DFT results

r2SCAN+rVV10 run on Ti-doped t-Hf0.5Zr0.5O2 (P42/nmc, 6.25% Ti on cation sites), polar-phase (111) in-plane lattice, ε∥ = +1%, this phase in its lowest-energy epitaxial orientation, single quasirandom Hf15Zr15Ti2O64 supercell (remark: the tetragonal cell is distorted, and is tetragonal only on average) finished: effective coordination number of Ti = 4.9, mean bond length of Ti = 1.929 Å, effective coordination number of Hf = 6.1, mean bond length of Hf = 2.108 Å, effective coordination number of Zr = 6.7, mean bond length of Zr = 2.152 Å